DFT results

Formula & Case & Functional & Remark & Result \\
\hline
the reaction NH3* → NH2* + H* on Mo(110) precovered with 12.5 CO per nm² & 1.12 nm² cell & r2SCAN+rVV10//rev-vdW-DF2 & the same calculation in rev-vdW-DF2 missed its lab check on clean surfaces' barriers; the products may have a lower form, or attract & E$_a$,rev (from separately adsorbed products) 0.94 eV \\
bond scission in Al(CH$_3$)$_3$* to give Al(CH$_3$)$_2$* and CH$_3$* on Al-terminated θ-CuAl$_2$(001) with a pre-existing acac adlayer of 2.2 ligands per nm² & 1.83 nm² cell, acac: acetylacetonate & optB88-vdW//rev-vdW-DF2 & the same calculation in rev-vdW-DF2 missed its lab check on clean surfaces' barriers; the surface itself rearranges; the layer rearranges into a higher form than its reference, and a lower one may exist; the layer has a lower arrangement that the search missed; the barrier may be too low, as DFT didn't follow the whole path; getting through the layer probably has a higher barrier & E$_a$,rev (from separately adsorbed products) 1.80 eV \\
the reaction H2* → 2 H* on Ru(0001) precovered with 1.9 dmpd per nm² & 1.59 nm² cell, dmpd: 2,4-dimethylpentadienyl & r2SCAN+rVV10//rev-vdW-DF2 & the same calculation in rev-vdW-DF2 missed its lab check on clean surfaces' barriers & E$_a$,rev (from separately adsorbed products) 0.79 eV; transition-state energy relative to the gas-phase reactant -0.33 eV \\
decomposition of surface-bound CH$_3$OH to surface-bound CH$_3$O and H on Rh(111) with 9.9 coadsorbed CO per nm² & supercell area of 1.01 nm² & RPBE//rev-vdW-DF2 & the barrier may be too high, as the path starts above the reactants' lowest state & E$_a$,rev (from separately adsorbed products) 0.87 eV; transition-state energy relative to the gas-phase reactant 1.92 eV; ΔE$_{TS}$ relative to the clean surface (gas-phase reference for both) 1.02 eV \\
decomposition of adsorbed SiH$_4$ to adsorbed SiH$_3$ and adsorbed H on silicon-terminated C54 TiSi$_2$(111) with 7.3 preadsorbed chlorine atoms per square nanometer & supercell area of 1.36 nm² & RPBE//rev-vdW-DF2 & the surface itself rearranges; the layer rearranges into a lower form than its reference; an adsorbed state may be short-lived; the layer has a lower arrangement that the search missed; counts from the reactant's rearranged layer; the top may be too high, as its layer is in a higher form than the reactant's; may include a further rebuilding of the surface & E$_a$,rev (from separately adsorbed products) 1.49 eV \\
reaction H2* + Cl* → HCl* + H* on Ir(111) precovered with 5.8 I per nm² & supercell area of 1.03 nm² & rev-vdW-DF2 & this method missed its lab check on clean surfaces' barriers & E$_a$,rev (from separately adsorbed products) 0.64 eV \\
the reaction SiH4* → SiH3* + H* on Si-terminated tetragonal MoSi2(112) precovered with 16.9 Si per nm² & 1.24 nm² cell & RPBE//rev-vdW-DF2 & the surface itself rearranges; the layer rearranges into a lower form than its reference; the layer has a lower arrangement that the search missed; counts from the reactant's rearranged layer & E$_a$,rev (from separately adsorbed products) 1.91 eV \\
reaction SiH4* + Cl* → SiH3* + HCl* on Co/Si-terminated CoSi(100) precovered with 8.5 Cl per nm² & supercell area of 1.17 nm² & rev-vdW-DF2 & this method missed its lab check on clean surfaces' barriers; the surface itself rearranges; the barrier may be too high, as the path starts above the reactants' lowest state; the layer rearranges into a higher form than its reference, and a lower one may exist & E$_a$,rev (from separately adsorbed products) 2.16 eV \\